DFT results

r²SCAN gives Sr11Au4In9 in Cmmm a cell volume per atom of 31 Å³ per atom.
r²SCAN gives orthorhombic AgPd2(PO4)2 in #70 a logarithmic derivative of the magnetic moment with respect to volume of -0.01 and an inverse volume compressibility of 87.8 GPa.
r²SCAN shifted to the HSE06 gap gives trigonal magnesium zinc fluoride (MgZn2F6) in #162 a direct absorption onset at α = 1 μm⁻¹ of 7.84 eV, a computed absorption edge offset above Eg of 0.77 eV, a direct absorption onset at α = 10 μm⁻¹ of 8.71 eV, a coefficient of direct absorption for 589 nm light of 0.00 per μm and an ideal PCE at 0.5 μm absorber thickness (direct transitions only) of 0.0 %.
r²SCAN predicts that orthorhombic Fe5Ir intermetallic in #65 has a width of the hyperbolic frequency range of 0.00 eV and an average imaginary part of the interband relative permittivity (800–2500 nm) of 34.
r²SCAN predicts that monoclinic chromium vanadium sulfide (Cr2VS4) in #8 has a Cr 3d electron count per atom (filled states) of 4.8, an occupied Cr 3d band centre relative to the VBM of -2.98 eV, a V 3d electron count per atom (filled states) of 3.8, an occupied V 3d band centre relative to the VBM of -1.58 eV, a S 3p electron count per atom (filled states) of 4.7 and an occupied S 3p band centre relative to the VBM of -4.01 eV.
r²SCAN gives orthorhombic praseodymium palladium antimonide (Pr3Pd6Sb5) in #59 a Pr 5d partial density of states at the Fermi level per eV per Pr atom of 0.60, a Pd 4d partial density of states at the Fermi level per eV per Pd atom of 0.26, a Sb 5s partial density of states at the Fermi level per eV per Sb atom of 0.028 and a Sb 5p partial density of states at the Fermi level per eV per Sb atom of 0.41.
r²SCAN predicts that trigonal lithium mercury cadmium fluoride (LiHgCdF6) in #149 has a computed E_CBM − E_VBM in the gapped spin channel of 3.63 eV.
r²SCAN+rVV10 shifted to the HSE06 gap gives monoclinic C2H5N4O3PZn in #15 a direct absorption onset at α = 1 μm⁻¹ of 5.89 eV, a computed absorption edge offset above Eg of 0.13 eV, a direct absorption onset at α = 10 μm⁻¹ of 6.17 eV, a coefficient of direct absorption for 589 nm light of 0.00 per μm and an ideal PCE at 0.5 μm absorber thickness (direct transitions only) of 0.0 %.
r²SCAN predicts that tetragonal HfGeS in #139 has a R(450 nm) of 47 %, a R(550 nm) of 40 %, a R(633 nm) of 36 % and a R(650 nm) of 38 %.
r²SCAN+rVV10 gives triclinic C18H14CuN8 in #2 an electron effective mass along a of 17 m_e.
HSE06 gives tetragonal strontium cobalt iron oxide (Sr2CoFeO6) in #139 a maximum absolute site-projected moment within Fe spheres of 3.25 Bohr magnetons, a maximum absolute site-projected moment within Co spheres of 2.63 Bohr magnetons and a maximum absolute site-projected moment within O spheres of 0.16 Bohr magnetons.
r²SCAN gives monoclinic barium lanthanum fluoride (BaLaF5) in #15 an elastic stiffness constant C46 of 11.7 GPa.